Simulation summary

With r2SCAN on HSE06 geometries, we obtain for a Be substitutional on Ga paired with an As vacancy defect in GaAs (charge -1, spin 1/2, about Cs symmetry, nucleus: As with 4 Ga at 2.44 to 2.49 Å, 2.49 Å from the atom with the most spin, mean of 2 alike) (remark: this charge is never the stable one; the isotropic part lacks core polarization; in a test radical the isotropic part was over 25% off the all-electron value) a ⁷⁵As isotropic hyperfine coupling constant a_iso of 126 MHz and a ⁷⁵As dipolar hyperfine coupling A_dip (A∥ = A_iso + 2A_dip) of 16.9 MHz.